First-principles data

LaSnOTe2 in P4/nmm
functional: r2SCAN+rVV10
mean Bader charge on lanthanum atoms: 2.01 e
mean Bader charge on tin atoms: 0.73 e
mean Bader charge on oxygen atoms: -1.35 e
mean Bader charge on tellurium atoms: -0.70 e

LaTe2 in P4/nmm, no. 129
functional: DFT-HSE06
computed energy gap including spin-orbit interaction: 0.00 eV